compound & system & method & remark & principal ¹¹⁵In hyperfine coupling constant of smallest magnitude [MHz] & intermediate-magnitude principal value of the ¹¹⁵In hyperfine tensor [MHz] & A(¹¹⁵In) principal value (largest in magnitude) [MHz] \\
\hline
bixbyite In$_{2}$O$_{3}$ & osmium at the indium position, charge +3, spin 1, on the In site with 6 O at a mean 2.19 Å, about C2 symmetry, nucleus: In with 6 O at 2.13 to 2.41 Å, 3.43 Å from the atom with the most spin, mean of 2 alike & HSE06 & the isotropic part lacks core polarization & 40.7 & 40.9 & 46.6 \\